We ran TASK on a Ge dangling bond back-bonded to three Ge atoms near the SiO2/Ge(001) interface (0.7 Å into the Ge from interface 1) (remark: one site in one model; the same calculation in HSE06 failed its lab check on Si and SiC) and found that its defect effective U parameter centered on charge state 0 is 0.48 eV. We ran DD-PBE0 on interstitial oxygen in amorphous indium gallium zinc oxide (In:Ga:Zn = 1:1:2) (at a site where it rests at charge 0 as a peroxide ion, with O bonded to Zn at 1.97 Å, In at 2.17 Å, and O bonded to Zn at 2.06 Å, Zn at 2.06 Å, Zn at 2.41 Å) (remark: a learned potential made the glass; not checked against measurements, and a related check on crystals missed; a single hole may be bound too weakly; one site in one model) and found that its effective electron correlation energy (U) is -1.07 eV. We ran HISS on an O vacancy near the Si(001)/nitrided SiO2 interface (0.9 Å into the Si from interface 1, at a site bonded to 2 Si) (remark: one site in one model; the same calculation in HSE06 missed its lab check) and found that its defect effective U parameter centered on charge state -1 is -1.40 eV. We ran HSE06 on a near-interface Ge vacancy in SiO2/Si0.75Ge0.25(001) (Si0.75Ge0.25 pseudomorphic to Si) (6.1 Å into the Si0.75Ge0.25 from interface 2, at a site bonded to 1 Ge + 3 Si) (remark: one site in one model; a nearby site is lower; a lower state of another sort isn't counted; not converged with the cell's size; this method missed its lab check) and found that its defect effective U parameter centered on charge state 0 is 0.47 eV and its defect effective U parameter centered on charge state -1 is 0.29 eV. We ran HSE06 on substitutional N on the O site near the interface of SiO2 on the polar faces of Al0.25Ga0.75N (1.2 Å into the amorphous SiO2 from interface 2, the N face, (000-1), of Al0.25Ga0.75N against SiO2, at a site bonded to 2 Si) (remark: one site in one model; includes a wider rearrangement of the stack; not converged with the cell's size; this method missed its lab check) and found that its defect effective U parameter centered on charge state +2 is 1.14 eV, its defect effective U parameter centered on charge state +1 is 2.36 eV and its defect effective U parameter centered on charge state 0 is -1.10 eV. We ran HSE06 on interstitial O near the interface of Hf0.5Zr0.5O2/SiO2 on Si(001) (0.1 Å into the Si from interface 4, the lower (001) face of Si against SiO2, bonded to 2 Si at charge 0, bonded to 2 Si at charge -2) (remark: one site in one model; the defect moves or rebonds away from this site; not converged with the cell's size; its depth differs with its charge; this method missed its lab check) and found that its defect effective U parameter centered on charge state -1 is -0.34 eV. When an extra oxygen atom in an interstitial position near the boundary between HfO2 (amorphous) and WSe2 (monolayer) (0.2 Å into the monolayer WSe2 from interface 1, bonded to 1 Hf + 1 Se at charge 0, bonded to 3 Hf at charge -2) is calculated with HSE06+D3(BJ) (remark: one site in one model; the defect moves or rebonds away from this site; not converged with the cell's size; its depth differs with its charge; this method missed its lab check), the defect effective U parameter centered on charge state -1 is -2.44 eV. We ran TASK on vacant O site near the boundary between non-crystalline ZrO2 and non-crystalline Al2O3 (4.1 Å into the amorphous Al2O3 from interface 1, at a site bonded to 3 Al) (remark: one site in one model; a nearby site is lower; a lower state of another sort isn't counted; includes a wider rearrangement of the stack; not converged with the cell's size; a lower structure may be missing; the same calculation in HSE06 missed its lab check) and found that its defect effective U parameter centered on charge state +1 is 0.16 eV. We ran HSE06 on interstitial O near the interface of amorphous HfO2 on amorphous InGa3Zn2O8 (0.2 Å into the amorphous InGa3Zn2O8 from interface 1, bonded to 1 Hf + 1 O + 1 Zn at charge 0, bonded to 1 Hf + 1 In + 1 Zn at charge -2) (remark: one site in one model; includes a wider rearrangement of the stack; the defect moves or rebonds away from this site; not converged with the cell's size; its depth differs with its charge; this method missed its lab check) and found that its defect effective U parameter centered on charge state -1 is -0.44 eV. We ran TASK on C interstitial defect in the vicinity of the nitrided SiO2/4H-SiC{0001} polar-face interface (5.5 Å into the amorphous SiO2 from interface 1, the Si face, (0001), of 4H-SiC against nitrided SiO2, bonded to 1 O + 1 Si at charge +2, bonded to 1 O + 2 Si at charge -1) (remark: one site in one model; includes a wider rearrangement of the stack; the same calculation in HSE06 missed its lab check) and found that its defect effective U parameter centered on charge state +1 is -0.74 eV. We ran HSE06 on an O vacancy near the interface of orthorhombic Hf0.5Zr0.5O2(100) on amorphous Al2O3 (3.3 Å into the orthorhombic Hf0.5Zr0.5O2 from interface 1, at a site bonded to 1 Hf + 2 Zr) (remark: one site in one model; this method missed its lab check) and found that its defect effective U parameter centered on charge state +1 is 0.46 eV, its defect effective U parameter centered on charge state 0 is 0.94 eV and its defect effective U parameter centered on charge state -1 is -0.09 eV. We ran TASK on Zn_Hf near the a-HfO2/a-In3GaZn2O8 interface (1.7 Å into the amorphous HfO2 from interface 2, at a site bonded to 6 O) (remark: one site in one model; involves a charge at which the stack's own anions bond to each other; the same calculation in HSE06 missed its lab check) and found that its defect effective U parameter centered on charge state 0 is 0.54 eV. We ran HISS on a Ga vacancy near the interface of Al2SiO5 on GaN(0001) (3.5 Å into the GaN from interface 1, the Ga face, (0001), of GaN against Al2SiO5, at a site bonded to 4 N) (remark: one site in one model; the same calculation in HSE06 missed its lab check) and found that its defect effective U parameter centered on charge state -1 is 0.31 eV and its defect effective U parameter centered on charge state -2 is 0.56 eV. We ran r²SCAN on interstitial Si near the interface of Si4O5N2 on Si(001) (1.6 Å into the Si from interface 1, bonded to 1 N + 1 O + 1 Si at charge +2, bonded to 2 Si at charge -1) (remark: one site in one model; the defect moves or rebonds away from this site; its depth differs with its charge; the same calculation in HSE06 missed its lab check) and found that its defect effective U parameter centered on charge state +1 is -1.20 eV and its defect effective U parameter centered on charge state 0 is 2.61 eV. When an O vacancy near the interface of Al2O3 on As-terminated GaAs(001) (2.5 Å into the amorphous Al2O3 from interface 1, the upper As-terminated (001) face of GaAs against Al2O3, at a site bonded to 3 Al) is calculated with HISS (remark: one site in one model; a lower structure may be missing; the same calculation in HSE06 missed its lab check), the defect effective U parameter centered on charge state +1 is -0.36 eV. When an N vacancy near the interface of Si3N4 on polar Al0.25Ga0.75N surfaces (5.0 Å into the amorphous Si3N4 from interface 1, the metal face, (0001), of Al0.25Ga0.75N against Si3N4, at a site bonded to 3 Si) is calculated with r²SCAN (remark: one site in one model; includes a wider rearrangement of the stack; the carrier is trapped on other atoms nearby; the same calculation in HSE06 missed its lab check), the defect effective U parameter centered on charge state +1 is 1.72 eV. When interstitial H near the interface of ZrO2/SiO2 on Si(001) (1.3 Å into the amorphous SiO2 from interface 1, the upper (001) face of Si against SiO2, bonded to 1 O at charge +1, bonded to 1 Si at charge -1) is calculated with HISS (remark: one site in one model; its rebonding leaves an atom further out short of a bond; not converged with the cell's size; its depth differs with its charge; the same calculation in HSE06 missed its lab check), the defect effective U parameter centered on charge state 0 is 0.28 eV. When the N-for-O substitution in amorphous In-Ga oxide with 1 In to every 5 Ga (mean over 8 sites with 3 Ga around the replaced O) is calculated with HSE06 (remark: a learned potential made the glass; not checked against measurements, and a related check on crystals missed; a single hole may be bound too weakly), the effective electron correlation energy (U) is 0.13 eV. When a vacant oxygen site near the boundary between the Al2O3 overlayer and indium-terminated InAs(001) (4.5 Å into the amorphous Al2O3 from interface 2, the lower cation-terminated (001) face of InAs against Al2O3, at a site bonded to 3 Al) is calculated with TASK (remark: one site in one model; includes a wider rearrangement of the stack; a nearby site is lower; a lower state of another sort isn't counted; a lower structure may be missing; the same calculation in HSE06 missed its lab check), the defect effective U parameter centered on charge state +1 is -2.48 eV. When H interstitial near the HfO2–Ge(001) interface (0.2 Å into the amorphous HfO2 from interface 1, the upper (001) face of Ge against HfO2, bonded to 1 O at charge +1, bonded to 1 O at charge -1) is calculated with TASK (remark: one site in one model; includes a wider rearrangement of the stack; the H stays a proton, with its electrons on the stack's own atoms; not converged with the cell's size; the same calculation in HSE06 missed its lab check), the defect effective U parameter centered on charge state 0 is -0.70 eV. We ran r²SCAN on an As vacancy near the pseudomorphic In0.5Al0.5As/In0.5Ga0.5As(001) interface (8.1 Å into the In0.5Al0.5As from interface 2, at a site bonded to 2 Al + 2 In) (remark: one site in one model; the same calculation in HSE06 missed its lab check) and found that its defect effective U parameter centered on charge state 0 is -0.11 eV. When interstitial H near the interface of HfO2/SiO2 on Si(110) (1.2 Å into the Si from interface 1, the upper (110) face of Si against SiO2, bonded to 1 O at charge +1, bonded to 1 Si at charge -1) is calculated with r²SCAN (remark: one site in one model; its depth differs with its charge; the same calculation in HSE06 missed its lab check), the defect effective U parameter centered on charge state 0 is 0.03 eV. We ran HISS on Al vacancy close to the Al0.25Ga0.75N(0001)/Al2O3 interface (6.0 Å into the Al0.25Ga0.75N from interface 1, the Ga face, (0001), of Al0.25Ga0.75N against Al2O3, at a site bonded to 4 N) (remark: one site in one model; the defect moves or rebonds away from this site; a broken-symmetry spin state; the same calculation in HSE06 missed its lab check) and found that its defect effective U parameter centered on charge state +2 is -0.43 eV and its defect effective U parameter centered on charge state +1 is 0.62 eV. We ran r²SCAN on O vacancy close to the GaN(1-100)/SiO2 interface (0.7 Å into the amorphous SiO2 from interface 1, at a site bonded to 1 Ga + 1 Si) (remark: one site in one model; the same calculation in HSE06 missed its lab check) and found that its defect effective U parameter centered on charge state +1 is 0.91 eV.